Simulation summary

- orthorhombic TiIrSi [#62], uniaxially strained by -1% along [001]: PBEsol+DMFT maximum long-time d-shell magnetic moment in the paramagnetic phase 0.187 μ_B, maximum instantaneous local moment of a d shell 1.604 μ_B, mass enhancement factor 1.143